chalcopyrite MgSnSb2, pair: Mg Sn
functional: a learned potential
cost of the cheapest exchange of two atoms by a learned potential, in cells that it relaxed and DFT didn't: 0.70 eV
height of the lowest other order in the smallest cells, or in any if it lies clearly below the crystal, by a learned potential, in cells that it relaxed and DFT didn't: 22 meV per atom

BaMn3O6 (space group C2/m, #12)
functional: DFT-r2SCAN
density: 5.76 g/cm³
energy above competing phases: 49 meV/atom
cohesive energy: 5.18 eV/atom
states at Fermi level: 0.15 per eV per atom

ScRhZn (space group Cmcm, #63)
functional: DFT-r2SCAN
magnetic moment: 0.00 μB/atom

Ca2Pd2Pt2P3(114) slab (space group I-4m2, #119)
functional: DFT-r2SCAN
work function: 4.17 eV